Computed values

## wurtzite HgTe (P63mc)
RPA@r2SCAN results
remark: doubtful: it includes the strain energy of another functional's geometry
energy per atom referenced to the P63/mmc structure: -151.4 meV atom⁻¹

## Ni3 Ti1 (No. 59)
TPSS results
remark: doubtful: it includes the strain energy of another functional's geometry
energy per atom referenced to the P63/mmc structure: 55.02 meV atom⁻¹